First-principles data

compound; symmetry; functional; G-modulus [GPa]; E-modulus [GPa]
SrLaAlTiO6; P4mm, No. 99; DFT-r2SCAN; 125; 310